{"compound": "rhombohedral Al2PAs", "space_group": "R3m", "system": "+1.5% (0001) biaxial strain", "method": "DFT-PBE", "calculated direct band gap [eV]": 1.903}
{"compound": "cubic NaLiSiH6", "space_group": "F-43m", "system": "under uniaxial strain of +0.5% in the [111] direction", "method": "DFT-PBEsol", "calculated direct band gap [eV]": 1.684}